{"compound": "YPdPt4", "space_group": "P-6m2", "method": "r²SCAN", "density of states at the Fermi level with spin-orbit coupling [per eV per atom]": 0.70}
{"compound": "SrCa2Mg2In2", "space_group": "#166", "method": "r²SCAN", "R(450 nm) [%]": 51, "R(550 nm) [%]": 56, "R(633 nm) [%]": 56, "R(650 nm) [%]": 57}
{"compound": "HfTi5Mn4", "space_group": "#123", "method": "r²SCAN", "density of states at the Fermi level with spin-orbit coupling [per eV per atom]": 1.05, "cohesive energy with SOC [eV atom⁻¹]": 4.28}
{"compound": "InVSe3", "space_group": "#11", "method": "r²SCAN", "T_MFA [K]": 1220, "Weiss temperature [K]": 1220, "magnon energy bandwidth [meV]": 508}